Simulation summary

ordered Mg0.4Hg0.2Zn0.4Te (R3m) (+6.75% shear, axes [0001] and [11-20]) was studied in LDA, where its energy relative to the unstrained cell equals 4.892 meV/atom and its shear stress equals 0.747 GPa.
Pt5Rh (P4/mmm) was studied in LDA (remark: doubtful: it includes the strain energy of another functional's geometry), where its formation energy equals 0.01 eV per atom.
Ta8Hg (I4/mmm) was studied in r2SCAN, where its volume equals 18.2 Å³ per atom.
MnAsS4 (C2/m) was studied in PBEsol+DMFT, where its theoretical band gap equals 0.00 eV.
Within r²SCANh, Na2InSbIBr5 (P1) is found to have a theoretical smallest direct gap of 2.435 eV.
Ba2N2F (C2/c) was studied in HSE06 (remark: doubtful: a missing or small moment may come from starting with too little spin, or none), where its theoretical band gap equals 0.00 eV.
Within PBEsol+U+SOC, LaRuAsO (P4/nmm) is found to have a theoretical band gap of 0.00 eV.
Within PBEsol, FeN4 (iron tetranitride) (P-1) (-3% equibiaxial strain in (001), other strain components zero) (remark: without LO-TO splitting) is found to have a highest zone-center phonon of 1267 cm⁻¹.